Computed values

2H-tungsten diselenide, +2.25% shear strain between [11-20] and [1-100] / DFT (r2SCAN) / calculated E_gap: 1.13 eV; vs lab value: unstrained WSe2 (P63/mmc): band gap 1.2 eV (indirect)